First-principles data

1. (112̄0)-oriented PtAuAg₂ surface (space group P6̄m2), 8.4 Å film: MS-PBEl WF 4.45 eV
2. TiSiSb, (100)-oriented slab, about 9 Å thick (on the ordered crystal's own axes): GGA-PBEsol WF 4.32 eV
3. TaZn8 (space group I4/mmm), (100) surface, 16.3 Å film: r2SCAN+SOC WF 4.31 eV
4. (112̄0)-oriented InSbSe₂ surface (space group R3̄m), 18.7 Å film: r²SCAN (remark: doubtful) WF 4.10 eV